## AuGeP (space group P3m1)
DFT-r2SCAN results
single-crystal elastic constant C13: 85.52 GPa
single-crystal elastic constant C33: 156.6 GPa
single-crystal elastic constant C44: 22.60 GPa
Poisson's ratio (Hill): 0.366
polycrystalline P-wave velocity: 3.919 km/s
transverse acoustic velocity v<sub>T</sub> in polycrystalline form: 1.804 km/s

## MgZn2In2O6 (space group R3m)
DFT-PBEsol results
single-crystal elastic constant C13: 86.24 GPa
single-crystal elastic constant C33: 195.3 GPa
single-crystal elastic constant C44: 46.27 GPa
Poisson's ratio (Hill): 0.349
polycrystalline P-wave velocity: 5.889 km/s
transverse acoustic velocity v<sub>T</sub> in polycrystalline form: 2.838 km/s

## ordered In<sub>0.8</sub>Al<sub>0.2</sub>P (space group I-4m2)
DFT-PBEsol results
single-crystal elastic constant C13: 55.55 GPa
single-crystal elastic constant C33: 98.79 GPa
single-crystal elastic constant C44: 45.37 GPa
Poisson's ratio (Hill): 0.290
empirically predicted hardness H<sub>V</sub>: 5.194 GPa
polycrystalline P-wave velocity: 5.156 km/s

## Fe4Ir (space group I4/m)
DFT-PBEsol results
single-crystal elastic constant C13: 161.6 GPa
single-crystal elastic constant C33: 304.6 GPa
single-crystal elastic constant C44: 145.9 GPa
maximum spin magnetic moment on a single atom: 2.466 μ_B
Poisson's ratio (Hill): 0.288
polycrystalline P-wave velocity: 5.468 km/s

## Ni<sub>2</sub>Ti<sub>2</sub>GeSi (space group R3m)
DFT-PBEsol results
single-crystal elastic constant C13: 96.01 GPa
single-crystal elastic constant C33: 306.2 GPa
single-crystal elastic constant C44: 91.10 GPa
Poisson's ratio (Hill): 0.258
polycrystalline P-wave velocity: 6.955 km/s
transverse acoustic velocity v<sub>T</sub> in polycrystalline form: 3.975 km/s

## WNi3 (space group I4/mmm)
DFT-PBEsol results
single-crystal elastic constant C13: 215.7 GPa
single-crystal elastic constant C33: 390.6 GPa
single-crystal elastic constant C44: 160.3 GPa
Poisson's ratio (Hill): 0.320
polycrystalline P-wave velocity: 5.740 km/s
transverse acoustic velocity v<sub>T</sub> in polycrystalline form: 2.954 km/s

## ordered NiGa<sub>0.5</sub>Al<sub>0.5</sub> (space group P4/mmm)
DFT-r2SCAN results
single-crystal elastic constant C13: 159.8 GPa
single-crystal elastic constant C33: 210.4 GPa
single-crystal elastic constant C44: 118.6 GPa
Poisson's ratio (Hill): 0.333
polycrystalline P-wave velocity: 5.955 km/s
transverse acoustic velocity v<sub>T</sub> in polycrystalline form: 2.982 km/s

## Zn<sub>5</sub>MgSe<sub>4</sub>Te<sub>2</sub> (space group P31m)
DFT-PBEsol results
single-crystal elastic constant C13: 33.84 GPa
single-crystal elastic constant C33: 104.2 GPa
single-crystal elastic constant C44: 19.28 GPa
Poisson's ratio (Hill): 0.318
polycrystalline P-wave velocity: 4.116 km/s
transverse acoustic velocity v<sub>T</sub> in polycrystalline form: 2.128 km/s

## GaPdRuTi (space group I-4m2)
DFT-HSE06 results
single-crystal elastic constant C13: 171.2 GPa
single-crystal elastic constant C33: 285.2 GPa
single-crystal elastic constant C44: 106.8 GPa
Poisson's ratio (Hill): 0.308
polycrystalline P-wave velocity: 5.906 km/s
transverse acoustic velocity v<sub>T</sub> in polycrystalline form: 3.113 km/s

## B<sub>3</sub>GaN<sub>4</sub> (space group P3m1)
DFT-PBEsol results
single-crystal elastic constant C13: 95.95 GPa
single-crystal elastic constant C33: 875.5 GPa
single-crystal elastic constant C44: 188.0 GPa
Poisson's ratio (Hill): 0.194
empirically predicted hardness H<sub>V</sub>: 35.21 GPa
polycrystalline P-wave velocity: 11.56 km/s

## SnRuSc<sub>2</sub> (space group P4/mmm)
DFT-PBEsol results
single-crystal elastic constant C13: 76.50 GPa
single-crystal elastic constant C33: 89.05 GPa
single-crystal elastic constant C44: 40.34 GPa
directionally averaged bare plasma frequency: 3.898 eV
free-carrier plasma energy in the ab plane: 3.761 eV
bare c-axis plasma frequency ω<sub>p</sub>,c: 4.158 eV

## BiBaLi (space group P-6m2)
rev-vdW-DF2 results
single-crystal elastic constant C13: 10.27 GPa
single-crystal elastic constant C33: 55.67 GPa
single-crystal elastic constant C44: 14.98 GPa
Poisson's ratio (Hill): 0.214
polycrystalline P-wave velocity: 3.033 km/s
transverse acoustic velocity v<sub>T</sub> in polycrystalline form: 1.830 km/s

## YLi<sub>3</sub>As<sub>2</sub> (space group P-3m1)
DFT-r2SCAN results
single-crystal elastic constant C13: 20.93 GPa
single-crystal elastic constant C33: 125.9 GPa
single-crystal elastic constant C44: 50.16 GPa
Poisson's ratio (Hill): 0.169
polycrystalline P-wave velocity: 5.506 km/s
transverse acoustic velocity v<sub>T</sub> in polycrystalline form: 3.476 km/s

## LuHBr2 (space group P63/mmc)
vdW-DF-C09 results
single-crystal elastic constant C13: 9.66 GPa
single-crystal elastic constant C33: 39.23 GPa
single-crystal elastic constant C44: 9.43 GPa
Poisson's ratio (Hill): 0.241

## Nb2Ru (space group I4/mmm)
DFT-PBEsol results
single-crystal elastic constant C13: 162.8 GPa
single-crystal elastic constant C33: 347.7 GPa
single-crystal elastic constant C44: 72.01 GPa
directionally averaged bare plasma frequency: 5.807 eV
free-carrier plasma energy in the ab plane: 6.051 eV
bare c-axis plasma frequency ω<sub>p</sub>,c: 5.283 eV

## Zn<sub>2</sub>CdMg<sub>2</sub>Te<sub>5</sub> (space group R3m)
DFT-PBEsol results
single-crystal elastic constant C13: 27.60 GPa
single-crystal elastic constant C33: 73.99 GPa
single-crystal elastic constant C44: 12.09 GPa
Poisson's ratio (Hill): 0.338
polycrystalline P-wave velocity: 3.534 km/s
transverse acoustic velocity v<sub>T</sub> in polycrystalline form: 1.748 km/s

## TaZrC (space group R3m)
DFT-HSE06 results
single-crystal elastic constant C13: 106.0 GPa
single-crystal elastic constant C33: 328.8 GPa
single-crystal elastic constant C44: 18.00 GPa
Poisson's ratio (Hill): 0.384
polycrystalline P-wave velocity: 4.925 km/s
transverse acoustic velocity v<sub>T</sub> in polycrystalline form: 2.141 km/s

## SnBeLi<sub>2</sub>Se<sub>4</sub> (space group I-4)
DFT-PBEsol results
single-crystal elastic constant C13: 33.87 GPa
single-crystal elastic constant C33: 52.61 GPa
single-crystal elastic constant C44: 26.60 GPa
Poisson's ratio (Hill): 0.304
polycrystalline P-wave velocity: 3.829 km/s
transverse acoustic velocity v<sub>T</sub> in polycrystalline form: 2.032 km/s

## Lu<sub>2</sub>SSeH<sub>2</sub> (space group P-3m1)
DFT-PBEsol results
single-crystal elastic constant C13: 42.47 GPa
single-crystal elastic constant C33: 201.5 GPa
single-crystal elastic constant C44: 82.09 GPa
Poisson's ratio (Hill): 0.181
polycrystalline P-wave velocity: 4.795 km/s
transverse acoustic velocity v<sub>T</sub> in polycrystalline form: 2.992 km/s

## SrBa3S4 (space group P4/mmm)
DFT-PBEsol results
single-crystal elastic constant C13: 17.77 GPa
single-crystal elastic constant C33: 107.9 GPa
single-crystal elastic constant C44: 19.49 GPa
Poisson's ratio (Hill): 0.259
polycrystalline P-wave velocity: 4.456 km/s
transverse acoustic velocity v<sub>T</sub> in polycrystalline form: 2.540 km/s

## SrIn2PbCl6 (space group R3)
DFT-PBEsol results
single-crystal elastic constant C13: 15.63 GPa
single-crystal elastic constant C33: 15.83 GPa
single-crystal elastic constant C44: 7.13 GPa
Poisson's ratio (Hill): 0.381
polycrystalline P-wave velocity: 2.561 km/s
transverse acoustic velocity v<sub>T</sub> in polycrystalline form: 1.123 km/s

## Na2SnGeBr6 (space group R3)
DFT-PBEsol results
single-crystal elastic constant C13: 12.04 GPa
single-crystal elastic constant C33: 23.68 GPa
single-crystal elastic constant C44: 7.93 GPa
Poisson's ratio (Hill): 0.338
polycrystalline P-wave velocity: 2.363 km/s
transverse acoustic velocity v<sub>T</sub> in polycrystalline form: 1.168 km/s

## AuRuZrMg (space group P4mm)
DFT-PBEsol results
single-crystal elastic constant C13: 109.8 GPa
single-crystal elastic constant C33: 133.4 GPa
single-crystal elastic constant C44: 56.16 GPa
directionally averaged bare plasma frequency: 4.755 eV
free-carrier plasma energy in the ab plane: 4.339 eV
bare c-axis plasma frequency ω<sub>p</sub>,c: 5.494 eV

## TlNaS (space group P3m1)
DFT-HSE06 results
single-crystal elastic constant C13: 2.70 GPa
single-crystal elastic constant C33: 16.02 GPa
single-crystal elastic constant C44: 1.97 GPa
Poisson's ratio (Hill): 0.289
polycrystalline P-wave velocity: 1.799 km/s
transverse acoustic velocity v<sub>T</sub> in polycrystalline form: 0.980 km/s

## Al5PAs3Sb (space group R3m)
DFT-PBEsol results
single-crystal elastic constant C13: 37.07 GPa
single-crystal elastic constant C33: 137.5 GPa
single-crystal elastic constant C44: 32.69 GPa
Poisson's ratio (Hill): 0.271
empirically predicted hardness H<sub>V</sub>: 5.690 GPa
polycrystalline P-wave velocity: 5.756 km/s

## Al3PAs2 (space group P3m1)
DFT-PBEsol results
single-crystal elastic constant C13: 39.02 GPa
single-crystal elastic constant C33: 155.6 GPa
single-crystal elastic constant C44: 32.51 GPa
Poisson's ratio (Hill): 0.278
empirically predicted hardness H<sub>V</sub>: 6.051 GPa
polycrystalline P-wave velocity: 6.291 km/s

## GaPdLa<sub>2</sub> (space group P4/mmm)
DFT-PBEsol results
single-crystal elastic constant C13: 60.52 GPa
single-crystal elastic constant C33: 77.89 GPa
single-crystal elastic constant C44: 18.66 GPa
directionally averaged bare plasma frequency: 3.642 eV
free-carrier plasma energy in the ab plane: 3.665 eV
bare c-axis plasma frequency ω<sub>p</sub>,c: 3.594 eV

## GaAlB3N5 (space group R3m)
DFT-PBEsol results
single-crystal elastic constant C13: 102.0 GPa
single-crystal elastic constant C33: 736.9 GPa
single-crystal elastic constant C44: 129.0 GPa
Poisson's ratio (Hill): 0.248
empirically predicted hardness H<sub>V</sub>: 24.68 GPa
polycrystalline P-wave velocity: 10.74 km/s

## CuNi<sub>2</sub>MnN (space group P4/mmm)
DFT-PBEsol results
remark: not the ground state
single-crystal elastic constant C13: 93.51 GPa
single-crystal elastic constant C33: 216.5 GPa
single-crystal elastic constant C44: 50.63 GPa
maximum spin magnetic moment on a single atom: 2.549 μ_B
Poisson's ratio (Hill): 0.330
polycrystalline P-wave velocity: 5.681 km/s

## KCuC2 (space group P4/mmm)
SG4 results
single-crystal elastic constant C13: 1.02 GPa
single-crystal elastic constant C33: 349.2 GPa
single-crystal elastic constant C44: 2.30 GPa
Poisson's ratio (Hill): 0.283

## Ga<sub>2</sub>FeO<sub>4</sub> (space group P-3m1)
r2SCAN+rVV10 results
single-crystal elastic constant C13: 85.64 GPa
single-crystal elastic constant C33: 97.40 GPa
single-crystal elastic constant C44: 35.13 GPa
maximum spin magnetic moment on a single atom: 3.718 μ_B
Poisson's ratio (Hill): 0.331

## silver bismuth telluride (space group R-3m)
DFT-PBEsol results
single-crystal elastic constant C13: 49.21 GPa
single-crystal elastic constant C33: 74.65 GPa
single-crystal elastic constant C44: 27.11 GPa
Poisson's ratio (Hill): 0.343
polycrystalline P-wave velocity: 3.207 km/s
transverse acoustic velocity v<sub>T</sub> in polycrystalline form: 1.569 km/s